Calculations on PtPd2Li3 in P-3m1 with r2SCAN meta-GGA yield a formation energy per atom of -0.48 eV atom⁻¹.